Simulation summary

With LDA, we obtain for the neutral V_Sb defect (site 1 of 2) in Ga₂Al₂As₃Sb in Cm (cell size N_atoms = 48) a theoretical HOMO-LUMO gap of 0.000 eV. With BLYP, we obtain for the Ga_Mg defect in cubic Mg₂Ge (1-in-32 replacement) a theoretical HOMO-LUMO gap of 0.000 eV. With AM05, we obtain for the neutral V_O defect (site 2 of 4) in AgNiSO₄F in P1̄ (cell size N_atoms = 32) a theoretical HOMO-LUMO gap of 0.436 eV. Calculations on the Pb_Al defect in Ti₄AlN₃ MAX phase (12.5% Pb-doped) with PBEsol yield a theoretical HOMO-LUMO gap of 0.000 eV. With LDA, we obtain for the neutral Hfᵢ defect in HfZrSn₂S₈ in C2/m (cell size N_atoms = 24) (remark: doubtful: a label or description may not fit the structure that was computed) a theoretical HOMO-LUMO gap of 0.000 eV. Calculations on the neutral V_Pt defect in TiPtSi in Pnma (cell size N_atoms = 24) with r2SCAN yield a theoretical HOMO-LUMO gap of 0.000 eV. With PBEsol, we obtain for Sb substituting for Sn in AgBiSnS4 in Imma (1 in 4) a theoretical HOMO-LUMO gap of 0.000 eV. With HSE06, we obtain for the neutral V_F defect (next to 1 Ni) in a sheet of NiBi₂F₈ (cell size N_atoms = 33) a theoretical HOMO-LUMO gap of 1.894 eV, a total magnetization of the cell of 5 μB and a largest local magnetic moment (spin contribution) of 1.797 μB. Calculations on PbBi₂Po₄ in R3̄m with rVV10 yield a theoretical HOMO-LUMO gap of 0.000 eV. With HSE06, we obtain for the Mo_Mn defect in Mn₃Al₉Si in P6₃/mmc (1-in-6 replacement) (remark: doubtful: the moment doesn't fit the electron count, so bands are partly filled on this k-mesh) a theoretical HOMO-LUMO gap of 0.000 eV, a total magnetization of the cell of 9.5 μB and a largest local magnetic moment (spin contribution) of 2.645 μB. Calculations on P substituting for O in CdPbO3 in R-3 (1 in 18) with PBEsol (remark: doubtful: the moment doesn't fit the electron count, so bands are partly filled on this k-mesh) yield a theoretical HOMO-LUMO gap of 0.000 eV. With HISS, we obtain for Br substituting for O (site 1 of 3) in SiO2 in C2/c (4.17% Br) a theoretical HOMO-LUMO gap of 3.357 eV, a total magnetization of the cell of 1 μB and a largest local magnetic moment (spin contribution) of 0.137 μB. With HSE06, we obtain for the Eu_La defect in 3R-LaCuO₂ (1-in-8 replacement) a theoretical HOMO-LUMO gap of 2.392 eV, a total magnetization of the cell of 6 μB and a largest local magnetic moment (spin contribution) of 5.999 μB. With PBEsol, we obtain for BaScAuTe₃ in Cmcm a theoretical HOMO-LUMO gap of 0.149 eV and a theoretical maximum bandgap in the neighbourhood of the Fermi energy of 0.295 eV. With PBEsol, we obtain for the neutral Hᵢ defect in CsClF₆ in R3̄ (cell size N_atoms = 24) a theoretical HOMO-LUMO gap of 0.923 eV. Calculations on SnGeS₂Se₂ in P3m1 with rVV10 yield a theoretical HOMO-LUMO gap of 0.039 eV. Calculations on the neutral V_Sb defect (site 1 of 2) in Ga₇P₂As₃Sb₂ in P1 (cell size N_atoms = 28) with HSE06 yield a theoretical HOMO-LUMO gap of 0.000 eV. With HSE06, we obtain for In₇GaAs₄Sb₄ in Pm a theoretical HOMO-LUMO gap of 0.017 eV. Calculations on the neutral Frᵢ defect in FrMnO₆At in P312 (cell size N_atoms = 27) with HSE06 (remark: not the ground state) yield a theoretical HOMO-LUMO gap of 0.000 eV, a total magnetization of the cell of 8 μB and a largest local magnetic moment (spin contribution) of 2.853 μB. With Hartree-Fock, we obtain for P substituting for O (4-fold site) in LuTaO4 in P2/c (1 in 16) a theoretical HOMO-LUMO gap of 9.106 eV. With PBEsol, we obtain for the As_O defect in Cs₃TeO₄F in P4̄3m (1-in-16 replacement) a theoretical HOMO-LUMO gap of 0.000 eV. With WC, we obtain for the P_Ge defect (next to 3 Si and 1 Sn) in Sn₃Ge₂Si₇ in Pm (1-in-8 replacement) a theoretical HOMO-LUMO gap of 0.000 eV. Calculations on the neutral V_Cl defect (4-fold site) in KGeCl₃ in P1̄ (cell size N_atoms = 30) with DD-RSH-CAM yield a theoretical HOMO-LUMO gap of 3.061 eV, a total magnetization of the cell of 1 μB and a largest local magnetic moment (spin contribution) of 0.224 μB. Calculations on a neutral Al vacancy (site 5 of 8) in Al8PAs5Sb2 in Cm (32-atom cell) with HSE06 yield a theoretical HOMO-LUMO gap of 0.000 eV. Calculations on ZnIn₅As₅Sb in C2 (small pair separation) with r2SCAN yield a theoretical HOMO-LUMO gap of 0.000 eV. With r2SCAN, we obtain for Si substituting for As (site 3 of 3) in In8As7Sb in R3 (1 in 14) a theoretical HOMO-LUMO gap of 0.000 eV. With r2SCAN+rVV10, we obtain for the Cd_W defect in cubic WO₃ (1-in-8 replacement) a theoretical HOMO-LUMO gap of 0.000 eV. With r2SCAN+rVV10, we obtain for Co substituting for Si in FeSi-type RuSi in P213 (1 in 16) (remark: doubtful: the moment doesn't fit the electron count, so bands are partly filled on this k-mesh) a theoretical HOMO-LUMO gap of 0.000 eV. Calculations on the Re_Li defect in Li₂O in Fm3̄m (1-in-32 replacement) with CAM-B3LYP yield a theoretical HOMO-LUMO gap of 4.961 eV, a total magnetization of the cell of 4 μB and a largest local magnetic moment (spin contribution) of 1.893 μB. With optB86b-vdW, we obtain for the neutral Zrᵢ defect in SnZrO₃ in R3̄ (cell size N_atoms = 40) a theoretical HOMO-LUMO gap of 0.716 eV. Calculations on the neutral V_Sn defect (next to 2 Si and 2 Sn) in Sn₄GeSi₃ in Amm2 (cell size N_atoms = 32) with PBEsol yield a theoretical HOMO-LUMO gap of 0.000 eV. Calculations on Mn substituting for S (site 1 of 3) in TiS3 in P21/m (1 in 24) with rVV10 (remark: doubtful: the moment doesn't fit the electron count, so bands are partly filled on this k-mesh) yield a theoretical HOMO-LUMO gap of 0.000 eV.